DFT results

hafnium(IV) silicate (I41/amd, no. 141), interstitial hydrogen, charge +1, C1 symmetry, local vibrational mode: the 3rd highest of 4, a bend or wag of H across its bond to O, in a phonon gap; r2SCAN; fraction of the mode's kinetic energy localized on the defect's H atom: 0.68; fractional contribution to the kinetic energy of the mode from one oxygen atom located 1.00 Å from the defect hydrogen: 0.11; kinetic energy fraction of the mode localized on an O atom near the defect: 0.03; angle between the c axis and the displacement of the defect H atom: 29 deg
quartz (silicon(IV) oxide) (P3221, no. 154), carbon–lithium complex (C_{Si}–Li_{i}), charge 0, C1 symmetry, local vibrational mode: the 2nd highest of 3, mainly a stretch of O-C, in a phonon gap; r2SCAN; fraction of the mode's kinetic energy localized on the defect's C atom: 0.46; fractional contribution to the kinetic energy of the mode from one oxygen atom located 1.41 Å from the defect carbon: 0.23; fractional contribution to the kinetic energy of the mode from one oxygen atom located 1.36 Å from the defect carbon: 0.07; kinetic energy fraction of the mode localized on a Si atom near the defect: 0.03; angle between the c axis and the displacement of the defect C atom: 75 deg
monoclinic hafnium dioxide, silicon–nitrogen complex (Si_{Hf}–N_{i}), charge +1, C1 symmetry, local vibrational mode: the 2nd highest of 4, mainly a stretch of O-Si; r2SCAN; fractional contribution to the kinetic energy of the mode from one oxygen atom located 1.62 Å from the defect silicon: 0.49; fraction of the mode's kinetic energy localized on the defect's Si atom: 0.36; fractional contribution to the kinetic energy of the mode from one oxygen atom located 1.64 Å from the defect silicon: 0.07; fractional contribution to the kinetic energy of the mode from one oxygen atom located 1.65 Å from the defect silicon: 0.02
c-elemental silicon, carbon–antimony complex (C_{Si}–Sb_{Si}), charge -1, Cs but nearly C3v symmetry, local vibrational mode: the highest of 2; r2SCAN; fraction of the mode's kinetic energy localized on the defect's C atom: 0.81; fraction of the mode's kinetic energy on a Si atom 1.88 Å from the defect's C atom (larger fraction of 2 such atoms): 0.09; kinetic energy fraction of the mode localized on the smaller contributor of the 2 Si neighbors at 1.88 Å from the defect C: 0.09; angle between ⟨110⟩ and the displacement of the defect C atom: 0 deg
4H-carborundum, nitrogen–nitrogen complex (N_{i}–N_{i}), 4H polytype, charge -2, Cs symmetry, local vibrational mode: the 6th highest of 6 found about its light atoms, in a phonon gap; r2SCAN (remark: further local modes may be missing); kinetic energy fraction of the mode localized on a C neighbor at 1.44 Å from the defect N: 0.05; fraction of the mode's kinetic energy on a nearby C atom (4th largest contribution among 4 such atoms): 0.04; fraction of the mode's kinetic energy on a Si atom 1.85 Å from the defect's N atom (larger fraction of 2 such atoms): 0.03; kinetic energy fraction of the mode localized on the smaller contributor of the 2 Si neighbors at 1.85 Å from the defect N: 0.02
wurtzite GaN (P63mc), O on N's site next to interstitial H, charge 0, Cs symmetry, local vibrational mode: the 4th highest of 4, in a phonon gap; r2SCAN; fraction of the mode's kinetic energy localized on the defect's O atom: 0.72; kinetic energy fraction of the mode localized on a Ga neighbor at 1.93 Å from the defect O: 0.05; kinetic energy fraction of the mode localized on a Ga neighbor at 1.92 Å from the defect O: 0.04; fraction of the mode's kinetic energy localized on the defect's H atom: 0.03; fraction of the mode's kinetic energy on a Ga atom 1.70 Å from the defect's H atom (larger fraction of 2 such atoms): 0.02; kinetic energy fraction of the mode localized on the smaller contributor of the 2 Ga neighbors at 1.70 Å from the defect H: 0.02
c-indium sesquioxide, hydrogen–oxygen complex (H_{i}–O_{i}), charge -1, C3 symmetry, local vibrational mode: the 5th highest of 5, in a phonon gap; r2SCAN (remark: may lie within the host's longitudinal optical band); fraction of the mode's kinetic energy localized on the defect's O atom: 0.15; proportion of the vibrational mode's kinetic energy carried by an In neighbour 2.19 Å away from the O of the defect (greatest share of 3 such neighbours): 0.11; KE(In)/KE(mode) for In at 2.19 Å from defect O (2nd highest ratio of 3 such atoms): 0.10; KE(In)/KE(mode) for In at 2.19 Å from defect O (3rd highest ratio of 3 such atoms): 0.10; mode kinetic energy fraction on O at 2.42 Å from the defect's O: 0.03
2H-molybdenum(IV) sulfide, hydrogen–hydrogen complex (H_{i}–H_{i}), 2H polytype, at the measured lattice, charge 0, Ci symmetry, local vibrational mode: the 4th highest of 4, mainly a rattling of the whole H2 molecule; r2SCAN; modal KE fraction on the other defect H: 0.45; mode kinetic energy fraction on one of the two defect H atoms: 0.45; tilt of the oscillation direction away from the c-axis for the other H atom of the defect complex: 82 deg
β-trisilicon tetranitride, carbon–carbon complex (C_{N}–C_{Si}), charge -1, Cs symmetry, local vibrational mode: the only one found about its light atoms, shared by the defect's C and C; r2SCAN (remark: further local modes may be missing); mode kinetic energy fraction on one of the two defect C atoms: 0.49; modal KE fraction on the other defect C: 0.47; angle of the mode eigenvector to the crystallographic c axis at one of the defect's two carbon atoms: 90 deg
diamond-cubic germanium, silicon–hydrogen complex (Si_{Ge}–H_{i}), at the measured lattice, charge -1, C3v symmetry, local vibrational mode: the 2nd highest of 3, a bend or wag of H across its bond to Si, 2-fold degenerate; r2SCAN (remark: the cell may be too small); fraction of the mode's kinetic energy localized on the defect's H atom: 0.98
monoclinic gallia, hafnium–hydrogen complex (Hf_{Ga}–H_{i}), charge 0, at a 6-fold site of Ga, Cs symmetry, local vibrational mode: the highest of 3; r2SCAN; fraction of the mode's kinetic energy localized on the defect's H atom: 0.95; kinetic energy distribution (KED) fraction for the more strongly contributing of 2 O atoms located 2.14 Å from the defect H: 0.02; proportion of the vibrational mode's kinetic energy carried by an O neighbour 2.14 Å away from the H of the defect (lesser share of 2 such neighbours): 0.02
zinc-blende GaAs (F-43m), Si on As's site next to interstitial H, charge 0, nearly C3v symmetry, local vibrational mode: the 2nd highest of 6, an asymmetric Ga-Si-Ga stretch; r2SCAN; fraction of the mode's kinetic energy localized on the defect's Si atom: 0.78; fraction of the mode's kinetic energy on a Ga atom 2.37 Å from the defect's Si atom (larger fraction of 2 such atoms): 0.10; kinetic energy fraction of the mode localized on the smaller contributor of the 2 Ga neighbors at 2.37 Å from the defect Si: 0.09; fraction of the mode's kinetic energy localized on the defect's H atom: 0.03; angle between ⟨110⟩ and the displacement of the defect Si atom: 2 deg
zinc-blende aluminium arsenide, interstitial hydrogen, charge +1, Cs but nearly C3v symmetry, local vibrational mode: the 6th highest of 6, in a phonon gap; r2SCAN; fractional contribution to the kinetic energy of the mode from one aluminum atom located 1.82 Å from the defect hydrogen: 0.38; fraction of the mode's kinetic energy localized on the defect's H atom: 0.21; kinetic energy fraction of the mode localized on an As atom near the defect: 0.09; fractional contribution to the kinetic energy of the mode from one arsenic atom located 1.54 Å from the defect hydrogen: 0.09; angle between ⟨110⟩ and the displacement of the defect H atom: 21 deg
zinc-blende InP (F-43m), N on P's site next to O on P's site, charge 0, Cs symmetry, local vibrational mode: the 6th highest of 6, in a phonon gap; r2SCAN; fraction of the mode's kinetic energy localized on the defect's O atom: 0.60; fractional contribution to the kinetic energy of the mode from one indium atom located 2.20 Å from the defect oxygen: 0.11; kinetic energy distribution (KED) fraction for the more strongly contributing of 2 In atoms located 2.21 Å from the defect O: 0.07; proportion of the vibrational mode's kinetic energy carried by an In neighbour 2.21 Å away from the O of the defect (lesser share of 2 such neighbours): 0.07; fractional contribution to the kinetic energy of the mode from one indium atom located 2.27 Å from the defect nitrogen: 0.02; angle between ⟨111⟩ and the displacement of the defect O atom: 1 deg
ordered Hf0.5Zr0.5O2 (Pc, no. 7), vacancy–hydrogen complex (V_{Zr}–H_{i}), polar orthorhombic phase, Hf and Zr in alternate (001) planes, charge -3, C1 symmetry, local vibrational mode: the highest of 2, mainly a stretch of O-H; r2SCAN; fraction of the mode's kinetic energy localized on the defect's H atom: 0.94; fractional contribution to the kinetic energy of the mode from one oxygen atom located 0.97 Å from the defect hydrogen: 0.06
hexagonal La2O3 (P-3m1), N on O's site next to interstitial H, charge 0, at a 6-fold site of O, C3v symmetry, local vibrational mode: the highest of 2, mainly a stretch of N-H; r2SCAN; fraction of the mode's kinetic energy localized on the defect's H atom: 0.93; fraction of the mode's kinetic energy localized on the defect's N atom: 0.07; angle between the c axis and the displacement of the defect H atom: 0 deg
monoclinic ZrO2 (P21/c), Al on Zr's site next to interstitial H, charge 0, C1 symmetry, local vibrational mode: the 2nd highest of 2, a bend or wag of H across its bond to O; r2SCAN; fraction of the mode's kinetic energy localized on the defect's H atom: 0.93; fractional contribution to the kinetic energy of the mode from one oxygen atom located 0.97 Å from the defect hydrogen: 0.02; fraction of the mode's kinetic energy localized on the defect's Al atom: 0.02
diamond (carbon), interstitial nitrogen, charge +1, C2 but nearly C2v symmetry, local vibrational mode: the highest of 3, mainly a stretch of C-N; r2SCAN; kinetic energy fraction of the mode localized on a C neighbor at 1.25 Å from the defect N: 0.49; fraction of the mode's kinetic energy localized on the defect's N atom: 0.49; angle between ⟨100⟩ and the displacement of the defect N atom: 4 deg
indium gallium zinc oxide (P2/m, no. 10), silicon–vacancy complex (Si_{Ga}–V_{O}), Ga and Zn ordered in rows, charge +1, C1 but nearly Cs symmetry, local vibrational mode: the 2nd highest of 4, mainly a stretch of O-Si; r2SCAN; fractional contribution to the kinetic energy of the mode from one oxygen atom located 1.64 Å from the defect silicon: 0.57; fraction of the mode's kinetic energy localized on the defect's Si atom: 0.33; fractional contribution to the kinetic energy of the mode from one oxygen atom located 1.63 Å from the defect silicon: 0.04; fractional contribution to the kinetic energy of the mode from one oxygen atom located 1.65 Å from the defect silicon: 0.02
α-aluminium oxide, chlorine–oxygen complex (Cl_{O}–O_{i}), charge +1, C1 symmetry, local vibrational mode: the only one, mainly a stretch of O-O; r2SCAN (remark: the structure may be metastable in r2SCAN); fraction of the mode's kinetic energy localized on the defect's O atom: 0.49; mode kinetic energy fraction on O at 1.42 Å from the defect's O: 0.46; fractional contribution to the kinetic energy of the mode from one aluminum atom located 1.74 Å from the defect oxygen: 0.03; angle between the c axis and the displacement of the defect O atom: 84 deg
zinc-blende cadmium(II) telluride (F-43m, no. 216), interstitial hydrogen, charge +1, C3v symmetry, local vibrational mode: the highest of 2, mainly a stretch of Te-H; r2SCAN; fraction of the mode's kinetic energy localized on the defect's H atom: 0.99; angle between ⟨111⟩ and the displacement of the defect H atom: 0 deg
cubic scandium(III) oxide, magnesium–nitrogen complex (Mg_{Sc}–N_{O}), charge +2, C1 symmetry, local vibrational mode: the only one, mainly a stretch of O-N; r2SCAN; fraction of the mode's kinetic energy localized on the defect's N atom: 0.54; fractional contribution to the kinetic energy of the mode from one oxygen atom located 1.27 Å from the defect nitrogen: 0.46; angle between ⟨110⟩ and the displacement of the defect N atom: 6 deg
zinc-blende gallium monophosphide, phosphorus self-interstitial, charge +1, Cs symmetry, local vibrational mode: the 6th highest of 6 found about its light atoms, mostly of atoms other than the defect's P, in a phonon gap; r2SCAN (remark: further local modes may be missing); mode KE fraction on P at 2.19 Å from the defect P (maximum over 2 such atoms): 0.32; E_kin(atom)/E_kin(mode) for P at 2.19 Å from the defect P (smaller ratio of 2 such atoms): 0.31; fractional contribution of a nearby gallium atom to the kinetic energy of the mode (greater of 2 such contributions): 0.10; normalised kinetic energy distribution (KED) weight of the Ga atom contributing less to the mode out of 2 nearby: 0.09; fraction of the mode's kinetic energy localized on the defect's P atom: 0.05